First-principles data

Q: What does r2SCAN give for a (100) slab of CaSc7V7O28(SO4) [#8]?
A: The surface energy is 0.82 J/m2.

Task: estimate the r2SCAN result for the (100) surface of SrAl2O4 [P21].
Answer: surface energy 1.31 J/m2

Task: estimate the r2SCAN result for La2Ni2Zn (112) [#71] (non-spin-polarized).
Answer: surface energy 0.91 J/m2

Task: estimate the r2SCAN+rVV10 result for the (310) surface of LiBiO2(OH)2 [C2/c].
Answer: surface energy 0.52 J/m2

Q: What does r2SCAN give for EuHg7Zn8Se8S8 (01-15) [#160]?
A: The surface energy is 0.38 J/m2.

Q: What does r2SCAN+rVV10 give for the (111) surface of ThZrBi [P4/nmm]?
A: The surface energy is 1.39 J/m2.

Q: What does r2SCAN give for the (112) surface of RbSn [I41/acd] (remark: may be polar)?
A: The surface energy is 0.26 J/m2.

Task: estimate the r2SCAN result for the (01-12) surface of Li2Ni2Ga3 [R3m] (no spin) (remark: perhaps lowered by a distortion).
Answer: surface energy 0.89 J/m2

Q: What does r2SCAN+rVV10 give for B2SO6 (213) [#87]?
A: The surface energy is 0.13 J/m2.

Q: What does r2SCAN+U give for beta-MoO3 (001)?
A: The surface energy is 0.28 J/m2.

Task: estimate the r2SCAN result for orthorhombic ZnSiN2 (120) [#33].
Answer: surface energy 2.22 J/m2

Q: What does r2SCAN give for the (1-10) surface of Sr2La3In2TaO12 [P-1]?
A: The surface energy is 1.04 J/m2.

Task: estimate the r2SCAN result for the (21-30) surface of TiVMo [P3m1].
Answer: surface energy 2.52 J/m2

Q: What does r2SCAN give for the (331) surface of Gd2Sn2O7 [Fd-3m] (remark: may be polar)?
A: The surface energy is 1.55 J/m2.

Task: estimate the r2SCAN+rVV10 result for Ag2PbZnS4 (211) [#82].
Answer: surface energy 0.51 J/m2

Task: estimate the r2SCAN result for Ni2CuSi (110) [#225] (non-spin-polarized).
Answer: surface energy 1.74 J/m2

Task: estimate the r2SCAN+rVV10 result for MgGa2SiN4 (102) [#121].
Answer: surface energy 2.40 J/m2

Q: What does r2SCAN give for MnAl7Nb8O31F (120) [#6]?
A: The surface energy is 0.98 J/m2.

Task: estimate the r2SCAN result for Ca2LaYGa2O8 (010) [#11].
Answer: surface energy 1.27 J/m2

Task: estimate the r2SCAN result for Tl3VO4 (110) [#121] (remark: perhaps lowered by a distortion).
Answer: surface energy 0.10 J/m2

Task: estimate the r2SCAN+rVV10 result for the (010) surface of BaHgS2 [Pmc21].
Answer: surface energy 0.62 J/m2

Q: What does r2SCAN give for Zn3Si2P2Se4 (118) [#122] (remark: perhaps lowered by a distortion)?
A: The surface energy is 0.72 J/m2.

Q: What does r2SCAN give for Rb2KBiO3 (100) [#198]?
A: The surface energy is 0.31 J/m2.

Task: estimate the r2SCAN+U result for Cd2V2O7 (213) [#109] (remark: may be polar).
Answer: surface energy 0.96 J/m2